* Ca1 Co1 La1 Nb1 O6 (Pc, #7): r2SCAN meta-GGA incompressibility 159 GPa
* Cu1 Mo2 O7 (P2/c, #13): r2SCAN+U incompressibility 35 GPa
* Sn1 Tl3 Zr12 (Im-3m, #229): r2SCAN meta-GGA incompressibility 102 GPa
* Ba2 F2 S3 Sn1 (Pnma, #62): r2SCAN meta-GGA incompressibility 43 GPa